{"compound": "Ge₃Si₁₃", "space_group": "Cm", "method": "DFT (PBE)", "remark": "doubtful", "effective mass of electrons [m₀]": 0.29}
{"compound": "HgInSnO₄", "space_group": "Pmc2₁", "method": "DFT (PBEsol)", "V/N [A^3/atom]": 13.7}